DFT results

Task: estimate the HSE06 hybrid DFT result for MgIn₂Te₄ [#111].
Answer: enthalpy of formation -0.6 eV atom⁻¹